DFT results

* V3CrSe8 [R-3m], sheet, 1 layer: SCAN+rVV10 (remark: doubtful: it includes the strain energy of another functional's geometry) formation enthalpy -0.67 eV atom⁻¹
* AlGa₃La₄O₁₂ [P1̄, triclinic]: PBEsol Al–neighbour distance averaged over the 6 closest atoms 1.916 Å
* Ge₁₀SiSn [P3m1, trigonal], neutral vacant Ge site (VGe) (site 3 of 10), 48-atom supercell: GFN1-xTB (tight binding) calculated energy gap between occupied and unoccupied states 0.000 eV
* AuGeLaSr(110) slab [F4̄3m, cubic], 7.9 Å thick: BEEF-vdW density of states N(E) averaged over approximately E_F ± 0.2 eV 0.258 states/eV per atom
* HfPRh [P31m, trigonal], neutral vacant P site (VP) (next to 6 Hf and 3 Rh), 27-atom supercell: PBEsol density of states N(E) averaged over approximately E_F ± 0.4 eV 0.553 states/eV per atom
* PdCu2 [I4/mmm], (001) surface, 17.8 Å film: r2SCAN γ_surf 1.86 J/m2
* CsCu₄Se₃ [P4/mmm, tetragonal], neutral vacant Cu site (VCu), relative to the pure elements, supercell of 32 atoms: PET-OMAD-S (machine-learned potential) formation energy E_f 0.15 eV
* CdPbSTe [Pmm2, orthorhombic], neutral vacant S site (VS) (next to 2 Cd and 4 Pb), 32-atom supercell: r²SCAN+rVV10 mean radial displacement of the defect's first coordination shell (positive outward) 0.062 Å, maximum host-atom displacement 0.186 Å
* Mg₂O₃Zn [P2/m, monoclinic]: optPBE-vdW compression modulus 157 GPa
* La₈PdSn₂, (001)-oriented film, thickness ≈ 13 Å, indices referred to the ordered cell, Lu substituted for the outermost La: HSE06 calculated E_gap 0.00 eV
* Al₅AuRu₄(110) slab [P4/mmm, tetragonal], 8.6 Å thick: r2SCAN avg. NN distance r_NN 2.542 Å, separation of the film's two opposite outermost atomic planes 6.845 Å, closest atom–atom distance 2.453 Å
* AgAl₂LiSe₄ [I4̄, tetragonal]: HSE06 formation enthalpy -1.01 eV atom⁻¹
* Rh₃Sb₄Sr₂(001) slab [Fmmm, orthorhombic], 13.3 Å thick: HSE06 (remark: doubtful: it includes the strain energy of another functional's geometry) γ_surf 0.21 J/m2
* CrMnO₈Sb₂ [Cmmm, orthorhombic]: M11 (remark: not the ground state) calculated widest band gap in the vicinity of the Fermi level 8.232 eV, calculated energy gap between occupied and unoccupied states 8.232 eV, max. atomic spin moment m_s 4.128 μB
* HfIr₄Zn₂Zr [P4/mmm, tetragonal]: HSE03 (remark: doubtful) density of states N(E) averaged over approximately E_F ± 0.4 eV 0.102 states/eV per atom
* MgZn5SeTe5 [P3m1], Sb substituting for Mg, 1 in 4: HSE06 (remark: doubtful: it includes the strain energy of another functional's geometry) substitution energy 4.33 eV
* Au₄InPd(100) slab [C2/m, monoclinic], 4.3 Å thick: r2SCAN γ_surf 1.06 J/m2
* PdZn₂Zr₂ [P4/mbm, tetragonal]: r2SCAN (remark: doubtful: the cell is unstable against strain in DFT) c11 9.27 GPa, c12 282.8 GPa, c13 105.2 GPa, c33 162.9 GPa, c44 81.95 GPa
* FrMnBr3 [P63/mmc]: HSE06 (remark: not the ground state) net spin moment 1.00 Bohr magnetons per atom
* Ti2NbTe6 [C2/m]: HSE06+D3(BJ) density of states N(E) averaged over approximately E_F ± 0.4 eV 0.418 states/eV per atom
* BaCo₄P₄Y [P4/mmm, tetragonal], neutral vacant Y site (VY), 40-atom supercell: PBEsol+DMFT largest long-lived d-shell local moment in the paramagnetic state 0.273 μB, instantaneous d-shell moment (maximum over sites) 1.396 μB
* Au₅In [P2/m, monoclinic]: PBEsol density of states N(E) averaged over approximately E_F ± 0.2 eV 0.301 states/eV per atom, modulus of rigidity (Hill average) 23.54 GPa, Hill Young's modulus E_H 67.15 GPa, Poisson's ratio (Hill) 0.426, longitudinal sound velocity v_l (polycrystalline) 3.252 km s⁻¹, transverse elastic wave velocity in the polycrystal 1.167 km s⁻¹
* K3WS4 [I-43m], (001) surface, 11.4 Å film: r2SCAN calculated E_gap 0.00 eV
* Hf₂LaPd₉ [P4/mmm, tetragonal], neutral La-on-Pd antisite defect (LaPd) (site 3 of 4), relative to the pure elements, supercell of 24 atoms: MACE-MPA-0 (machine-learned potential) formation energy E_f 3.70 eV
* La₂Rh₂Zn [C2/c, monoclinic]: optB88-vdW density of states N(E) averaged over approximately E_F ± 0.2 eV 0.593 states/eV per atom
* S₂SeTeZn₄ [Pmm2, orthorhombic], neutral Se-on-Te antisite defect (SeTe), relative to the pure elements, supercell of 32 atoms: mBEEF (remark: doubtful: it includes the strain energy of another functional's geometry) formation energy E_f -0.73 eV
* Cu₂S₅Sb₂ [C2/m, monoclinic], two-dimensional crystal, thickness of 2 layers: rVV10 electron work function 5.99 eV
* AsGaInN(112̄0) slab [R3m, rhombohedral], 9.3 Å thick: HISS ionisation energy 5.10 eV
* AlCeH₂Ir [P6₃/mmc, hexagonal], neutral Ce-on-Al antisite defect (CeAl), relative to the pure elements, supercell of 30 atoms: r2SCAN (remark: doubtful: it includes the strain energy of another functional's geometry) formation energy E_f 1.89 eV
* Ca₂In₄O₉Sr [R32, rhombohedral]: SevenNet-0+D3(BJ) (machine-learned potential) c44 20.29 GPa, highest Gamma-point phonon wavenumber of the calculated cell 642.6 cm⁻¹, Poisson's ratio (Hill) 0.364, longitudinal sound velocity v_l (polycrystalline) 5.618 km s⁻¹, transverse elastic wave velocity in the polycrystal 2.595 km s⁻¹, Debye temperature (elastic) 358.9 K
* Ca6TaO8 [I4/mmm], F substituting for O (6-fold site), 1 in 16: HSE06 substitution energy 1.84 eV
* Ag₂GeRb₂S₄ [C2/c, monoclinic]: HSE12 calculated widest band gap in the vicinity of the Fermi level 3.453 eV, calculated energy gap between occupied and unoccupied states 3.453 eV